{"compound": "OH-terminated α-cristobalite SiO2(101) with 4.9 single Si-OH groups per nm²", "system": "band of the bend of OH bonded to B (mixed with the B-O stretch of OH bonded to B; one mode per cell) at the reacting site after the step B-O-H* + Hf(NMe2)4 → B-O-Hf(NMe2)3* + HNMe2 (earlier: BCl3 binds at O-H and loses Cl as HCl, then H2O replaces the grafted group's Cl with OH, releasing HCl (twice)), cell area 1.6 nm²", "method": "r²SCAN+rVV10", "remark": "not checked against measurements; the product may have lower forms", "IR band intensity per simulation cell (electric field along the surface normal) [km/mol]": 1.2}
{"compound": "polar orthorhombic HfO2", "space_group": "No. 29", "system": "Sr on the Hf site complexed with Sr on the Hf site, charge 0, spin 1, about C1 symmetry, nucleus: Sr with 8 O at 2.31 to 3.09 Å, part of the defect, 3.35 Å from the atom with the most spin", "method": "PBEsol on HSE06 geometries", "remark": "the electron may be partly the host's own", "⁸⁷Sr quadrupolar coupling constant CQ [MHz]": -54.5, "integrated spin magnetization in the atom's Voronoi volume [electrons]": 0.000}